Simulation summary

With r2SCAN, we obtain for In substituting for Si in Sr3SiO5 [P4/ncc] (1 in 4) a net μ_spin per cell of 1 μB and a highest spin magnetic moment among all atomic sites of 0.258 μB.
Calculations on substitutional Cu on the Fe site in lithium lanthanum iron oxide LiLa₂FeO₆ [R3̄, rhombohedral] (substitution level 1/4) with r2SCAN+rVV10 (remark: not the ground state) yield a net μ_spin per cell of 9 μB and a highest spin magnetic moment among all atomic sites of 2.445 μB.
With TASK, we obtain for Al substituting for Sn in HfSnS4 [P-3m1] (25% Al) (remark: doubtful: the moment doesn't fit the electron count, so bands are partly filled on this k-mesh) a net μ_spin per cell of 0.513 μB and a highest spin magnetic moment among all atomic sites of 0.156 μB.
With optPBE-vdW, we obtain for substitutional Mo on the vanadium site in cesium vanadium chloride CsVCl₆ [F4̄3m, cubic] (substitution level 1/4) a net μ_spin per cell of 0.998 μB and a highest spin magnetic moment among all atomic sites of 0.604 μB.
Calculations on a neutral vacancy on the Se sublattice (site 3 of 3) in a sheet of Hf₃TiS₅Se₃ (cell size N_atoms = 36) with PBEsol (remark: doubtful: the moment doesn't fit the electron count, so bands are partly filled on this k-mesh) yield a net μ_spin per cell of 0.998 μB and a highest spin magnetic moment among all atomic sites of 0.196 μB.
With r2SCAN+D4, we obtain for substitutional Bi on the S site (site 2 of 2) in lanthanum sulfide La₂S₃ [C2/m, monoclinic] (Bi doping level: 16.7%) a net μ_spin per cell of 1 μB and a highest spin magnetic moment among all atomic sites of 0.362 μB.
Calculations on Br substituting for S in CuBSSe [Cc] (1 in 10) with r2SCAN+rVV10 yield a net μ_spin per cell of 1 μB and a highest spin magnetic moment among all atomic sites of 0.228 μB.
With mBJ, we obtain for substitutional Bi on the Te site (site 3 of 7) in HgZn₇SeTe₇ [Pm, monoclinic] (substitution level 1/14) (remark: doubtful) a net μ_spin per cell of 0.334 μB and a highest spin magnetic moment among all atomic sites of 0.121 μB.
Calculations on substitutional vanadium on the Si site in beta-Lu₂Si₂O₇ (substitution level 1/6) with PBEsol yield a net μ_spin per cell of 1 μB and a highest spin magnetic moment among all atomic sites of 0.743 μB.
Calculations on substitutional Li on the Mg site (site 1 of 2) in magnesium cobalt tungsten oxide Mg₂CoWO₆ [R3, rhombohedral] (substitution level 1/8) with MS-PBEl yield a net μ_spin per cell of 13 μB and a highest spin magnetic moment among all atomic sites of 2.948 μB.
Calculations on a neutral vacancy on the F sublattice (site 4 of 6) in Ag₃SbF₁₂ [P1̄, triclinic] (cell size N_atoms = 32) with PBEsol (remark: doubtful: the moment doesn't fit the electron count, so bands are partly filled on this k-mesh) yield a net μ_spin per cell of 0.582 μB and a highest spin magnetic moment among all atomic sites of 0.124 μB.
With LDA+U, we obtain for substitutional Sn on the Y site in delafossite YCuO₂ [R3̄m, rhombohedral] (substitution level 1/7) a net μ_spin per cell of 0.910 μB and a highest spin magnetic moment among all atomic sites of 0.211 μB.
With PBEsol, we obtain for neutral O at an interstitial site in copper fluoride CuF₃ [P6₃22, hexagonal] (cell size N_atoms = 24) (remark: doubtful: the cells may be in different spin or electronic states, so their differences needn't come from the stated change) a net μ_spin per cell of 0.000 μB.
With r2SCAN, we obtain for substitutional Ti on the Sc site in ScOF [Fddd, orthorhombic] (substitution level 1/8) a net μ_spin per cell of 1 μB and a highest spin magnetic moment among all atomic sites of 0.760 μB.
With PBEsol, we obtain for Mg substituting for Li in Li2VGeO5 [P4/nmm] (12.5% Mg) a net μ_spin per cell of 5 μB and a highest spin magnetic moment among all atomic sites of 0.931 μB.
Calculations on substitutional Bi on the Mg site in geikielite (MgTiO₃) [R3̄, rhombohedral] (substitution level 1/8) with PBEsol yield a net μ_spin per cell of 1 μB and a highest spin magnetic moment among all atomic sites of 0.269 μB.
With PBEsol, we obtain for substitutional Ag on the Ga site in zinc-blende GaP [F4̄3m, cubic] (substitution level 1/27) (remark: doubtful: the moment doesn't fit the electron count, so bands are partly filled on this k-mesh) a net μ_spin per cell of 0.750 μB and a highest spin magnetic moment among all atomic sites of 0.079 μB.
Calculations on substitutional Cu on the Mn site in scandium manganese sulfide Sc₂MnS₄ [C2/m, monoclinic] (substitution level 1/4) with PBEsol (remark: doubtful: the moment doesn't fit the electron count, so bands are partly filled on this k-mesh) yield a net μ_spin per cell of 4.268 μB and a highest spin magnetic moment among all atomic sites of 3.869 μB.
Calculations on Cs substituting for Ba in Ba2CaF6 [Immm] (1 in 8) with GAM yield a net μ_spin per cell of 1 μB and a highest spin magnetic moment among all atomic sites of 0.131 μB.
With r2SCAN, we obtain for substitutional Cl on the S site (site 4 of 4) in MgZn₂S₂Se [P3m1, trigonal] (substitution level 1/16) (remark: doubtful) a net μ_spin per cell of 0.228 μB and a highest spin magnetic moment among all atomic sites of 0.010 μB.
With r2SCAN+D3(BJ), we obtain for a neutral vacancy on the P sublattice in AlBNP [R3m, rhombohedral] (cell size N_atoms = 64) (remark: doubtful: the moment doesn't fit the electron count, so bands are partly filled on this k-mesh) a net μ_spin per cell of 0.778 μB and a highest spin magnetic moment among all atomic sites of 0.088 μB.
With r2SCAN, we obtain for a neutral vacancy on the Pt sublattice (site 1 of 4) in intermetallic FePt₉Cu₂ [P4/mmm, tetragonal] (cell size N_atoms = 48) (remark: not the ground state; doubtful) a net μ_spin per cell of 17.58 μB.
With r2SCAN, we obtain for neutral H at an interstitial site in cesium vanadium fluoride CsVF₃ [Pm3̄m, cubic] (cell size N_atoms = 30) a net μ_spin per cell of 1 μB and a highest spin magnetic moment among all atomic sites of 2.458 μB.
Calculations on substitutional P on the S site (next to 2 Ac, 1 La and 3 Rb) in rubidium actinium lanthanum sulfide Rb₂AcLaS₄ [P2/m, monoclinic] (substitution level 1/16) with optB88-vdW yield a net μ_spin per cell of 0.999 μB.
With LDA, we obtain for a neutral vacancy on the Ir sublattice (site 2 of 2) in scandium iridium oxide Sc₃IrO₆ [R3̄, rhombohedral] (cell size N_atoms = 40) (remark: doubtful) a net μ_spin per cell of 0.000 μB and a highest spin magnetic moment among all atomic sites of 0.001 μB.
With optB88-vdW+U, we obtain for substitutional vanadium on the Zr site in barium zirconium palladium oxide Ba₂ZrPdO₆ [Fm3̄m, cubic] (substitution level 1/4) (remark: doubtful) a net μ_spin per cell of 0.405 μB and a highest spin magnetic moment among all atomic sites of 0.143 μB.
Calculations on substitutional As on the O site (site 1 of 4) in cadmium zinc oxide CdZn₃O₄ [P2₁, monoclinic] (substitution level 1/16) with PBEsol yield a net μ_spin per cell of 1.074 μB and a highest spin magnetic moment among all atomic sites of 0.282 μB.
With PBEsol, we obtain for a neutral Sn-on-Sb antisite in a sheet of SnBiSbTe4 (28-atom cell) (remark: doubtful: the moment doesn't fit the electron count, so bands are partly filled on this k-mesh) a net μ_spin per cell of 0.764 μB and a highest spin magnetic moment among all atomic sites of 0.088 μB.
Calculations on neutral Mn on the P site in BaMnPF [P4/nmm, tetragonal] (cell size N_atoms = 32) with PBEsol (remark: doubtful) yield a net μ_spin per cell of 9.762 μB.
Calculations on Ga6AlCN6 [C2] (middle pair) with PBEsol (remark: doubtful: the moment doesn't fit the electron count, so bands are partly filled on this k-mesh) yield a net μ_spin per cell of 1.132 μB and a highest spin magnetic moment among all atomic sites of 0.200 μB.
With PBEsol, we obtain for a neutral vacancy on the O sublattice (site 1 of 2) in TlMo₂O₂Cl₇ [P1̄, triclinic] (cell size N_atoms = 24) (remark: doubtful) a net μ_spin per cell of 6 μB.
Calculations on a neutral I interstitial in KGeO6I [P312] (54-atom cell) with PBEsol (remark: doubtful: the moment doesn't fit the electron count, so bands are partly filled on this k-mesh) yield a net μ_spin per cell of 0.682 μB and a highest spin magnetic moment among all atomic sites of 0.044 μB.